Calculated properties

compound; case; theory; remark; H–Ge distance for the bond formed in the reaction, in the product [angstrom]; Sn–Ge distance for the bond formed in the reaction, in the product [angstrom]
otherwise clean Ge(001)-2×1; "reaction SnH3* → SnH2* + H* (decomposition of an adsorbed fragment; the group's H moves to a surface Ge atom that is bonded to its site, and its Sn atom bonds to a surface Ge atom that is bonded to its site) at neighbouring atoms of two dimers in one row (Ge-SnH3 and Ge-H), 2.56 nm² cell"; r2SCAN+rVV10; a state with two lone dangling bonds may have a lower, spin-polarized form; 1.55; 2.62